First-principles data

crystal	space group	case	functional	net magnetization [μB/atom]
TiNb$_2$HfO$_8$	Cmm2	+3% biaxial strain in the (010) plane	LAK	0.2